Calculated properties

The band of the O-H stretch of OH bonded to Ru and Si (one mode per cell) at the reacting site after the step O-Ru(C5H5)* + H2O → O-Ru(OH)* + CpH (earlier: RuCp2 binds at O-H and loses Cp as CpH) on α-cristobalite SiO2(101) with 4.9 single silanols per nm² (1.6 nm² cell) was studied in rev-vdW-DF2 (remark: the product may have lower forms), where its mean length of the stretching bonds equals 0.981 Å.